First-principles data

At the HSE06 on r2SCAN+rVV10 geometries level, wurtzite AlN with 8.33% Mg and 8.33% Ti on the cation sublattice ((0001) film biaxially strained by +1%, one Al₄₀Mg₄Ti₄N₄₈ SQS, P reversal in 48 f.u., lowest path found, path unconstrained) (remark: not checked against measurements) shows a barrier height for polarization switching of 73.5 meV per formula unit.

At the HSE06 on r2SCAN+rVV10 geometries level, polar orthorhombic (Pca21) Hf0.5Zr0.5O2 ((011) film at 0% biaxial strain, one quasi-random Hf16Zr16O64 cell, lowest unconstrained path found for polarization reversal in 32 formula units) (remark: not checked against measurements) shows a barrier height for polarization switching of 66.8 meV per formula unit.

At the HSE06 on r2SCAN+rVV10 geometries level, the polar Pca2₁ phase of ZrO₂ with 6.25 cat.% Lu and compensating vacancies on 1.56% of O sites (+2% biaxially strained (001) film, disorder represented by a single Zr₃₀Lu₂O₆₃ SQS, concerted polarization flip, polar and spacer layers exchanging roles) (remark: not checked against measurements; the path passes a structure below both polar states; may be too low, as this method's own top may lie elsewhere) shows a barrier height for polarization switching of 6.0 meV per formula unit.

According to DFT-LDA, wurtzite GaN with 8.33% Ca and 8.33% Hf on the cation sublattice ((0001) film biaxially strained by 0%, one Ga₄₀Ca₄Hf₄N₄₈ SQS, P reversal in 48 f.u., lowest path found, path unconstrained) (remark: not checked against measurements) has a barrier height for polarization switching of 93.8 meV per formula unit.

According to HSE06 on r2SCAN+rVV10 geometries, S-substituted polar orthorhombic ZrO₂ (Pca2_1) with S on 3.12% of the anion sites (crossing pathway (O through the cation planes, via Pbcm), uniform ferroelectric switching in a Zr₃₂O₆₂S₂ supercell at zero stress) (remark: not checked against measurements) has a barrier height for polarization switching of 112.2 meV per formula unit.

According to r2SCAN+rVV10, the polar Pca2₁ phase of ZrO₂ with 3.12 cat.% Ge and 3.12 cat.% Ce (mechanically free, single SQS configuration Zr₃₀GeCeO₆₄, uniform polarization flip, spacer layers turn polar and polar layers turn into spacers) (remark: not checked against measurements) has a barrier height for polarization switching of 23.4 meV per formula unit, an energy of the switched state relative to the initial state, with the dopant sites unchanged of 1.5 meV per formula unit and a c-axis spontaneous polarization, half the polarization change on switching of 47.6 μC/cm2.

At the r2SCAN meta-GGA level, wurtzite AlN with Zn on 8.33% of the cation sites and Zr on 8.33% of the cation sites ((0001) film at +1% biaxial strain, one quasi-random Al40Zn4Zr4N48 cell, uniform polarization reversal through the layered hexagonal structure) (remark: not checked against measurements) shows a barrier height for polarization switching of 297.8 meV per formula unit, an energy of the switched state relative to the initial state, with the dopant sites unchanged of 0.0 meV per formula unit and a c-axis spontaneous polarization, half the polarization change on switching of 120.0 μC/cm2.

At the HSE06 on r2SCAN+rVV10 geometries level, Zr-substituted wurtzite Al₀.₇₅Sc₀.₂₅N (cation-site fraction 6.25%) with compensating cation vacancies (cation-site fraction 2.08%) ((0001) film biaxially strained by -3%, one Al₃₂Sc₁₂Zr₃N₄₈ SQS, P reversal in 48 f.u., lowest path found, path unconstrained) (remark: not checked against measurements) shows a barrier height for polarization switching of 70.5 meV per formula unit.

According to r2SCAN meta-GGA, Hf₀.₅Zr₀.₅O₂:(Y,H) in the polar Pca2₁ phase, 3.12% cation-site Y and 1.56% anion-site H (mechanically free, single SQS configuration Zr₁₆Hf₁₅YO₆₃H, uniform polarization flip, spacer layers turn polar and polar layers turn into spacers) (remark: not checked against measurements; another path to the same state is lower) has a barrier height for polarization switching of 72.1 meV per formula unit.

According to r2SCAN meta-GGA, HfO₂:(Y,H) in the polar Pca2₁ phase, 6.25% cation-site Y and 3.12% anion-site H (zero stress, single Hf₃₀Y₂O₆₂H₂ SQS, homogeneous polarization switching via Pbcm, O ions crossing the cation planes) (remark: not checked against measurements) has a barrier height for polarization switching of 171.3 meV per formula unit, an energy of the switched state relative to the initial state, with the dopant sites unchanged of -0.1 meV per formula unit and a c-axis spontaneous polarization, half the polarization change on switching of 68.0 μC/cm2.

At the DFT-LDA level, the polar Pca2₁ phase of Hf₀.₅Zr₀.₅O₂ with 6.25 cat.% Y and 3.12 cat.% W (mechanically free, single SQS configuration Zr₁₅Hf₁₄Y₂WO₆₄, uniform polarization flip, spacer layers turn polar and polar layers turn into spacers) (remark: not checked against measurements) shows a barrier height for polarization switching of 43.7 meV per formula unit, an energy of the switched state relative to the initial state, with the dopant sites unchanged of 0.0 meV per formula unit and a c-axis spontaneous polarization, half the polarization change on switching of 55.8 μC/cm2.

According to r2SCAN+rVV10, the polar Pca2₁ phase of HfO₂ with 6.25 cat.% La and 6.25 cat.% Ta ((001) film biaxially strained by 0%, one Hf₂₈La₂Ta₂O₆₄ SQS, P reversal in 32 f.u., lowest path found, path unconstrained) (remark: not checked against measurements) has a barrier height for polarization switching of 39.6 meV per formula unit.